Calculated properties

With HSE06, we obtain for the complex formed by a sulfur substitutional on oxygen and a vacancy on the oxygen sublattice in monoclinic HfO₂ (charge +1, spin 1/2, on the O site with 3 Hf at a mean 2.08 Å and the O site with 3 Hf at a mean 2.08 Å, about C1 symmetry, nucleus: Hf with 6 O at 2.04 to 2.22 Å, with the most spin) (remark: hardly checked against measurements for such a metal; the orbital term is left out, and may be large; the isotropic part lacks core polarization) an isotropic component of the ¹⁷⁷Hf hyperfine tensor of 88.4 MHz and a dipolar ¹⁷⁷Hf hyperfine coupling constant T (A∥ = a_iso + 2T) of 11.0 MHz.

Calculations on the complex formed by a magnesium substitutional on hafnium and an yttrium substitutional on hafnium in ordered Hf₀.₅Zr₀.₅O₂ (space group Pc) (polar orthorhombic phase, Hf and Zr in alternate (001) planes, charge 0, spin 1/2, about C1 symmetry, nucleus: Hf with 8 O at 2.04 to 2.63 Å, 2.63 Å from the atom with the most spin) with HSE06 (remark: a lower, rearranged state exists; the isotropic part lacks core polarization) yield an isotropic component of the ¹⁷⁷Hf hyperfine tensor of -10.3 MHz and a dipolar ¹⁷⁷Hf hyperfine coupling constant T (A∥ = a_iso + 2T) of -0.46 MHz.